When an O atom (bonded to 2 Ga and 1 Zn; 2.67 Å from the defect) at interstitial H (charge -1; as H on metal; nearest metals Ga at 1.8 Å, In at 2.0 Å, Ga at 2.9 Å, In at 2.9 Å and In at 3.0 Å) in non-crystalline InGaZnO4 is calculated with r²SCAN (remark: such values missed their lab check; a learned potential made the glass; usually not the lowest form at this charge), the ¹⁷O C_Q is 3.89 MHz and the EFG asymmetry parameter η is 0.58.